Relaxed structures from a DFT study of W on Hf's site next to interstitial O in HfZrO4 (Pc); polar orthorhombic phase, Hf and Zr in alternate (001) planes, at a 3-fold site of O

They can include metastable forms, forms that only their symmetry keeps from distorting, and reference structures, such as a clean host or a free molecule. Many lattices were held, and may come from another functional. Learned potentials proposed many of the starting structures, and made any amorphous part.

A supercell with the defect (15 Hf, 65 O, 1 W and 16 Zr atoms, charge +2), relaxed in r2SCAN:
97
Lattice="10.5309 0 -0.0159 -0.0154 5.0511 10.1562 5.2654 -10.1022 -0.008" pbc="T T T"
Hf 10.721 -8.922 0.01
Hf 8.08 -6.245 -0.003
Hf 10.715 -3.867 0.002
Hf 8.088 -1.184 0.015
Hf 2.782 -1.146 0.014
O 11.946 -5.261 1.244
O 4.043 -4.85 1.229
O 6.67 -5.275 1.254
O 9.314 -4.856 1.258
O 1.39 -0.189 1.265
O 6.685 -0.217 1.28
O 4.024 0.204 1.261
O 9.32 0.177 1.251
O 11.239 -7.95 1.79
O 5.942 -7.942 1.821
O 8.597 -7.218 1.813
O 13.858 -7.223 1.755
O 5.932 -2.955 1.846
O 11.203 -2.914 1.828
O 8.586 -2.164 1.849
O 3.258 -2.145 1.859
Zr 5.065 -1.257 2.45
Zr 5.091 -6.222 2.527
Zr 10.39 -6.226 2.46
Zr 7.742 -3.892 2.527
Zr 13 -3.891 2.523
Zr 10.365 -1.2 2.543
Zr 2.439 1.204 2.515
Zr 7.776 1.183 2.486
O 11.74 -5.309 3.821
O 6.471 -5.244 3.823
O 9.124 -4.989 3.819
O 3.831 -4.89 3.814
O 1.24 -0.196 3.824
O 6.39 -0.188 3.803
O 3.906 0.201 3.808
O 9.091 0.155 3.818
O 9.836 -7.493 4.272
O 15.007 -7.28 4.337
O 4.523 -2.19 4.33
O 7.099 2.081 4.318
O 7.187 -7.901 4.365
O 7.178 -2.856 4.36
O 12.434 -2.89 4.362
O 9.805 -2.218 4.383
W 5.399 1.067 4.87
Hf 5.418 -3.87 5.049
Hf 13.293 -6.25 5.076
Hf 8.005 -6.204 5.118
Hf 10.703 -3.912 5.073
Hf 2.786 -1.215 5.053
Hf 8.104 -1.203 5.101
Hf 10.711 1.172 5.065
O 6.692 0.028 6.231
O 4.219 0.3 6.207
O 6.656 -5.214 6.328
O 14.563 -4.86 6.307
O 9.274 -4.815 6.328
O 12.028 -0.145 6.328
O 9.38 0.172 6.349
O 5.766 2.453 6.279
O 11.949 -5.194 6.354
O 5.957 -2.831 6.847
O 11.215 -2.874 6.869
O 3.33 -2.091 6.877
O 8.55 -2.1 6.934
O 0.659 2.193 6.884
O 8.514 2.885 6.894
O 3.286 2.945 6.955
Zr 15.611 -6.208 7.6
Zr 7.713 -3.836 7.612
Zr 13.016 -3.837 7.604
Zr 10.423 -1.192 7.632
Zr 5.14 -1.147 7.605
Zr 2.445 1.244 7.643
O 5.925 2.055 7.649
Zr 10.31 -6.124 7.704
Zr 7.876 1.152 7.692
O 3.879 0.216 8.83
O 6.474 -5.229 8.875
O 11.773 -5.236 8.911
O 14.383 -4.852 8.878
O 9.111 -4.833 8.886
O 6.557 -0.251 8.866
O 11.774 -0.166 8.889
O 9.177 0.168 8.92
O 12.431 -2.84 9.413
O 4.545 -2.17 9.401
O 9.812 -2.193 9.449
O 9.799 2.856 9.412
O 7.17 -2.889 9.462
O 1.898 2.199 9.461
O 7.268 2.09 9.622
O 4.546 2.943 9.614
Hf 5.413 -3.876 10.144
Hf 13.347 -1.153 10.101
Hf 5.456 1.168 10.127

A supercell with the defect (15 Hf, 65 O, 1 W and 16 Zr atoms, charge +2), relaxed in HSE06:
97
Lattice="10.5309 0 -0.0159 -0.0154 5.0511 10.1562 5.2654 -10.1022 -0.008" pbc="T T T"
Hf 5.428 -8.922 0
Hf 10.721 -8.917 0.019
Hf 8.077 -6.249 0.006
Hf 10.707 -3.861 0.014
Hf 8.084 -1.19 0.024
Hf 2.781 -1.149 0.026
O 4.054 -4.863 1.234
O 6.683 -5.262 1.264
O 11.954 -5.251 1.253
O 9.324 -4.868 1.269
O 1.404 -0.174 1.275
O 6.697 -0.206 1.285
O 4.038 0.189 1.267
O 9.331 0.166 1.26
O 13.872 -7.24 1.741
O 5.957 -7.925 1.81
O 11.256 -7.932 1.771
O 8.613 -7.236 1.797
O 5.945 -2.936 1.83
O 11.215 -2.896 1.816
O 3.274 -2.164 1.843
O 8.599 -2.184 1.833
Zr 5.087 -6.224 2.536
Zr 10.39 -6.229 2.466
Zr 7.739 -3.892 2.539
Zr 12.994 -3.89 2.53
Zr 5.059 -1.261 2.46
Zr 2.44 1.209 2.528
Zr 7.775 1.186 2.493
Zr 10.36 -1.201 2.554
O 11.724 -5.298 3.823
O 6.452 -5.226 3.828
O 9.106 -5.012 3.823
O 3.814 -4.904 3.813
O 1.223 -0.183 3.831
O 6.364 -0.168 3.798
O 9.075 0.137 3.82
O 3.888 0.187 3.817
O 9.846 -7.526 4.245
O 15.002 -7.291 4.32
O 12.425 -2.879 4.344
O 7.169 -2.842 4.345
O 4.512 -2.203 4.313
O 7.099 2.084 4.307
O 7.18 -7.885 4.35
O 9.796 -2.235 4.367
W 5.396 1.064 4.872
Hf 13.29 -6.258 5.08
Hf 7.99 -6.2 5.134
Hf 5.413 -3.86 5.06
Hf 10.705 -3.909 5.085
Hf 2.782 -1.22 5.062
Hf 8.111 -1.213 5.116
Hf 10.713 1.18 5.078
O 6.719 0.046 6.226
O 4.254 0.286 6.203
O 6.663 -5.198 6.338
O 14.572 -4.868 6.314
O 9.281 -4.822 6.336
O 12.05 -0.124 6.337
O 5.762 2.462 6.268
O 11.96 -5.183 6.358
O 9.401 0.159 6.362
O 5.975 -2.81 6.834
O 11.233 -2.853 6.851
O 3.345 -2.106 6.863
O 8.57 -2.119 6.925
O 0.67 2.215 6.873
O 3.289 2.933 6.943
O 8.527 2.87 6.878
Zr 15.605 -6.207 7.61
Zr 7.711 -3.834 7.624
Zr 13.012 -3.834 7.612
Zr 5.14 -1.151 7.618
Zr 10.424 -1.196 7.648
O 5.94 2.076 7.607
Zr 10.301 -6.129 7.71
Zr 7.877 1.154 7.7
Zr 2.437 1.256 7.664
O 3.867 0.206 8.826
O 6.457 -5.216 8.88
O 11.753 -5.22 8.911
O 14.367 -4.862 8.882
O 9.094 -4.847 8.889
O 6.545 -0.237 8.868
O 11.759 -0.152 8.896
O 9.164 0.157 8.927
O 7.158 -2.875 9.445
O 12.421 -2.824 9.392
O 4.536 -2.179 9.387
O 9.801 -2.205 9.434
O 9.786 2.844 9.394
O 1.882 2.213 9.452
O 7.255 2.103 9.6
O 4.53 2.926 9.584
Hf 13.346 -1.156 10.109
Hf 5.458 1.175 10.137

A supercell with the defect (15 Hf, 65 O, 1 W and 16 Zr atoms, charge +2), relaxed in PBEsol:
97
Lattice="10.5309 0 -0.0159 -0.0154 5.0511 10.1562 5.2654 -10.1022 -0.008" pbc="T T T"
Hf 10.722 -8.921 0.012
Hf 8.081 -6.247 -0.003
Hf 10.715 -3.867 0.002
Hf 8.087 -1.184 0.014
Hf 2.782 -1.146 0.012
O 4.043 -4.852 1.237
O 6.67 -5.274 1.262
O 11.946 -5.261 1.251
O 9.313 -4.857 1.266
O 1.388 -0.19 1.272
O 6.685 -0.215 1.288
O 4.023 0.201 1.268
O 9.32 0.175 1.258
O 5.947 -7.938 1.815
O 11.242 -7.947 1.792
O 8.603 -7.224 1.812
O 13.862 -7.23 1.751
O 5.938 -2.949 1.838
O 11.208 -2.911 1.826
O 8.591 -2.17 1.843
O 3.264 -2.152 1.852
Zr 5.086 -6.222 2.525
Zr 10.386 -6.223 2.46
Zr 7.738 -3.893 2.526
Zr 12.998 -3.892 2.522
Zr 5.062 -1.255 2.451
Zr 10.362 -1.199 2.542
Zr 2.434 1.201 2.514
Zr 7.771 1.181 2.488
O 11.738 -5.31 3.823
O 6.468 -5.246 3.825
O 9.122 -4.99 3.822
O 3.83 -4.89 3.816
O 1.239 -0.197 3.827
O 6.395 -0.197 3.807
O 3.906 0.203 3.81
O 9.092 0.155 3.821
O 9.836 -7.486 4.274
O 15.008 -7.279 4.328
O 4.524 -2.189 4.322
O 7.103 2.075 4.317
O 7.19 -7.905 4.359
O 7.18 -2.861 4.354
O 12.435 -2.893 4.357
O 9.805 -2.216 4.377
W 5.402 1.068 4.871
Hf 5.418 -3.87 5.047
Hf 13.296 -6.25 5.074
Hf 8.003 -6.204 5.119
Hf 10.704 -3.913 5.071
Hf 2.789 -1.215 5.053
Hf 8.103 -1.205 5.101
Hf 10.712 1.171 5.063
O 6.692 0.037 6.24
O 4.217 0.293 6.214
O 6.653 -5.213 6.335
O 14.56 -4.86 6.313
O 9.268 -4.811 6.333
O 12.025 -0.146 6.336
O 5.751 2.459 6.277
O 11.945 -5.198 6.362
O 9.382 0.169 6.357
O 5.963 -2.824 6.839
O 11.218 -2.872 6.865
O 3.333 -2.098 6.876
O 8.555 -2.103 6.932
O 0.664 2.197 6.879
O 8.524 2.878 6.885
O 3.285 2.945 6.957
Zr 15.607 -6.208 7.598
Zr 7.709 -3.837 7.609
Zr 13.011 -3.839 7.603
Zr 10.422 -1.193 7.631
Zr 5.136 -1.146 7.603
Zr 2.441 1.244 7.642
O 5.953 2.08 7.645
Zr 10.302 -6.118 7.704
Zr 7.881 1.15 7.694
O 3.877 0.217 8.832
O 6.47 -5.229 8.877
O 11.77 -5.234 8.916
O 14.38 -4.854 8.88
O 9.107 -4.829 8.891
O 6.554 -0.251 8.868
O 11.771 -0.166 8.892
O 9.177 0.164 8.926
O 12.431 -2.842 9.407
O 4.545 -2.169 9.394
O 9.812 -2.193 9.444
O 9.796 2.855 9.402
O 7.169 -2.89 9.455
O 1.896 2.197 9.455
O 7.267 2.088 9.612
O 4.543 2.942 9.602
Hf 5.413 -3.876 10.142
Hf 13.348 -1.153 10.098
Hf 5.458 1.167 10.124

A supercell with the defect (15 Hf, 65 O, 1 W and 16 Zr atoms, charge +2), relaxed in RPBE:
97
Lattice="10.5309 0 -0.0159 -0.0154 5.0511 10.1562 5.2654 -10.1022 -0.008" pbc="T T T"
Hf 10.721 -8.923 0.002
Hf 10.719 -3.867 -0.008
Hf 8.087 -1.184 0.004
Hf 2.78 -1.145 0.003
O 6.655 -5.29 1.249
O 11.936 -5.272 1.239
O 4.029 -4.838 1.228
O 9.306 0.187 1.245
O 9.301 -4.845 1.253
O 1.373 -0.204 1.26
O 6.67 -0.23 1.277
O 4.007 0.217 1.258
O 5.929 -7.955 1.838
O 11.226 -7.963 1.809
O 8.585 -7.206 1.83
O 13.847 -7.214 1.774
O 5.921 -2.972 1.872
O 11.19 -2.929 1.85
O 8.571 -2.153 1.872
O 3.244 -2.135 1.88
Zr 10.386 -6.223 2.448
Zr 5.062 -1.256 2.438
Zr 5.087 -6.219 2.516
Zr 7.741 -3.899 2.516
Zr 12.996 -3.896 2.513
Zr 10.361 -1.197 2.532
Zr 2.433 1.199 2.501
Zr 7.771 1.178 2.474
O 6.484 -5.266 3.813
O 11.748 -5.327 3.812
O 9.137 -4.973 3.812
O 3.842 -4.877 3.805
O 1.25 -0.212 3.812
O 6.409 -0.213 3.798
O 3.918 0.213 3.791
O 9.102 0.172 3.807
O 9.839 -7.471 4.28
O 4.544 -2.17 4.344
O 7.114 2.063 4.329
O 15.022 -7.26 4.352
O 7.201 -2.885 4.376
O 12.454 -2.914 4.379
O 9.825 -2.192 4.399
O 1.939 2.176 4.387
W 5.404 1.068 4.859
Hf 5.42 -3.874 5.037
Hf 2.788 -1.214 5.043
Hf 8.011 -6.209 5.108
Hf 13.297 -6.246 5.07
Hf 10.701 -3.913 5.062
Hf 8.099 -1.202 5.089
Hf 10.71 1.168 5.052
O 6.668 0.013 6.236
O 4.189 0.314 6.205
O 6.643 -5.229 6.324
O 9.261 -4.804 6.324
O 14.55 -4.849 6.303
O 12.005 -0.162 6.323
O 9.36 0.185 6.342
O 5.761 2.455 6.285
O 11.935 -5.202 6.354
O 11.2 -2.887 6.891
O 5.944 -2.842 6.862
O 3.317 -2.079 6.897
O 0.65 2.178 6.903
O 8.507 2.896 6.916
O 8.535 -2.086 6.951
O 3.277 2.957 6.981
Zr 15.611 -6.207 7.589
Zr 7.709 -3.838 7.597
Zr 13.014 -3.836 7.594
Zr 10.42 -1.185 7.615
Zr 5.137 -1.139 7.587
Zr 2.446 1.235 7.626
Zr 10.31 -6.114 7.699
Zr 7.871 1.148 7.682
O 5.917 2.053 7.667
O 3.888 0.231 8.823
O 6.485 -5.242 8.862
O 11.787 -5.25 8.903
O 9.121 -4.813 8.878
O 14.393 -4.838 8.865
O 6.564 -0.265 8.855
O 11.784 -0.182 8.876
O 9.187 0.184 8.907
O 12.452 -2.865 9.43
O 4.565 -2.149 9.412
O 9.823 2.882 9.431
O 7.189 -2.911 9.475
O 9.834 -2.17 9.463
O 1.923 2.175 9.474
O 7.289 2.067 9.638
O 4.571 2.969 9.643
Hf 5.412 -3.876 10.13
Hf 8.066 -1.194 10.142
Hf 13.349 -1.153 10.089
Hf 5.454 1.165 10.123
